{"formula": "reactant complex of the gas-phase protolysis Hf(N(CH3)2)4 + CH3CH(CH3)OH → Hf(CH3CH(CH3)O)(N(CH3)2)3 + HN(CH3)2", "case": "spin-zero state", "xc": "ωB97X-D3(BJ)", "r_H–N (bond formed during the reaction) [angstrom]": 2.24, "H-N Mayer bond order (bond formed by the reaction)": 0.03}
{"formula": "intermediate of the gas-phase silylation Mo(N(CH3)2)4 + SiH2Cl2 → Mo(N(CH3)2)3(SiHCl2) + HN(CH3)2", "case": "singlet electronic state, Mo still bonded to N and H newly bonded to N, no other reacting bonds present", "xc": "ωB97X-D3(BJ)", "r_H–N (bond formed during the reaction) [angstrom]": 1.02, "H-N Mayer bond order (bond formed by the reaction)": 0.90}